First-principles data

Ga2Zn2Ag7 (Imm2); r2SCAN; elastic constant (C44) 42.3 GPa; elastic constant (C55) 12.5 GPa; elastic constant (C66) 27.5 GPa
Sr3Cr2TiO9 (C2); r2SCAN+U; elastic constant (C46) 5.1 GPa
ScZnAl2 (Ama2); r2SCAN; elastic constant (C11) 162 GPa; elastic constant (C12) 57.2 GPa; elastic constant (C13) 49.0 GPa; elastic constant (C22) 150 GPa; elastic constant (C23) 57.4 GPa; elastic constant (C33) 167 GPa
La3CaSb4 (Pm-3m); r2SCAN+rVV10; elastic constant (C11) 120 GPa; elastic constant (C12) 18.6 GPa; elastic constant (C44) 10.2 GPa
Sn12LaCa3 (P4/mmm); r2SCAN; elastic constant (C11) 81.4 GPa; elastic constant (C12) 38.0 GPa; elastic constant (C13) 36.9 GPa; elastic constant (C33) 80.8 GPa; elastic constant (C44) 31.5 GPa; elastic constant (C66) 31.6 GPa
C6H6N2O2 (P2_1/c); r2SCAN+rVV10; elastic constant (C11) 33.3 GPa; elastic constant (C12) 26.3 GPa; elastic constant (C13) 8.6 GPa; elastic constant (C22) 32.5 GPa; elastic constant (C23) 7.9 GPa; elastic constant (C33) 71.8 GPa
GaMgBa (P4/nmm); r2SCAN; elastic constant (C11) 59.9 GPa; elastic constant (C12) 10.7 GPa; elastic constant (C13) 18.1 GPa; elastic constant (C33) 33.2 GPa; elastic constant (C44) 15.9 GPa; elastic constant (C66) 21.5 GPa
C12H22O4Pb (P-1); r2SCAN+rVV10; elastic constant (C44) 5.2 GPa; elastic constant (C55) 9.2 GPa; elastic constant (C66) 4.2 GPa; elastic constant (C14) 0.4 GPa; elastic constant (C15) -1.3 GPa; elastic constant (C16) -0.8 GPa
Mo5N6 (P63/mcm); r2SCAN; elastic constant (C11) 589 GPa; elastic constant (C12) 205 GPa; elastic constant (C13) 150 GPa; elastic constant (C33) 726 GPa; elastic constant (C44) 226 GPa
tetragonal WBaO4; r2SCAN; elastic constant (C11) 98.9 GPa; elastic constant (C12) 57.3 GPa; elastic constant (C13) 44.3 GPa; elastic constant (C33) 85.6 GPa; elastic constant (C44) 28.4 GPa; elastic constant (C66) 35.9 GPa
In2ZnTe2Se2 (P1); r2SCAN+rVV10; elastic constant (C44) 26.2 GPa; elastic constant (C55) 25.7 GPa; elastic constant (C66) 28.5 GPa; elastic constant (C14) 0.3 GPa; elastic constant (C15) 0.0 GPa; elastic constant (C16) 0.6 GPa
C10H6Cl6CoN2 (P-4b2); r2SCAN+rVV10; elastic constant (C11) 27.2 GPa; elastic constant (C12) 13.1 GPa; elastic constant (C13) 9.3 GPa; elastic constant (C33) 38.3 GPa; elastic constant (C44) 4.8 GPa; elastic constant (C66) 16.2 GPa